Simulation summary

Experiment gives AgAlS2 (I-42d) a density of 3.94 g/cm³ (chalcopyrite). With r2SCAN, we obtain for chalcopyrite silver thioaluminate a density of 3.90 g/cm³, an energy above competing phases of -80 meV/atom and a cohesive energy of 4.00 eV/atom.
With r²SCAN+rVV10, we obtain for the (0001) surface of BiSbTeSe2 [R3m] a surface energy of 0.17 J/m².
With r2SCAN, we obtain for SnSb2Te3 [P3m1] an energy of formation of -0.15 eV per atom.
With r2SCAN, we obtain for MgCa2BaSi2O8 [P-3] a density of 4.09 g/cm³, an energy above competing phases of -8 meV/atom and a cohesive energy of 6.11 eV/atom.
Calculations on AlPdCa [Pbcm] with r2SCAN yield an energy of formation of -0.76 eV per atom.
Calculations on a Li_i center in B-type dysprosium sesquioxide with r2SCAN (remark: 4f moments left out) yield a volume that one added Li atom takes up of 3.9 Å³ and a change of the cell's net moment with one Li atom added of 0.00 μB.
Calculations on Ga3Co8Fe4Ge [R-3m] with r2SCAN yield a bulk modulus of 207 GPa.
With r²SCANh, we obtain for BiYSr2O6 [Pn-3] a calculated least direct gap of 3.91 eV, a density of 6.35 g/cm³ and an energy above competing phases of 32 meV/atom.
With r2SCAN, we obtain for La4NaTe5 [Immm] an energy of formation of -1.77 eV per atom.
With derived from HSE06, and from the study of self-trapping (r²SCAN, with the carrier's self-interaction removed), with any spin-orbit correction, we obtain for WCdMg2O6 [P-1] a calculated band gap, with any spin-orbit shift, less the depth of the self-trapped electron's level of 2.38 eV.
With r2SCAN, we obtain for Ga8FeSc2 [P4/mmm] a net moment of 0.00 μB per atom.
With r2SCAN, we obtain for interstitial C in NiIr2 [Immm] a binding energy of one added C atom of -2.01 eV, a volume that one added C atom takes up of 8.4 Å³ and a change of the cell's net moment with one C atom added of 0.00 μB.
With r2SCAN, we obtain for Pd4EuPr [F-43m] a volume of 19.6 Å³ per atom.
With r²SCAN+rVV10, we obtain for Sn3ZnEu [I4mm] a volume of 26.6 Å³ per atom.
With r2SCAN, we obtain for the (100) surface of NiSrSi3 [I4mm] an adsorption energy of H by r2SCAN of -0.356 eV.
Calculations on PtB26N27 [P1] with r²SCAN+rVV10 yield a calculated band gap of 0.96 eV.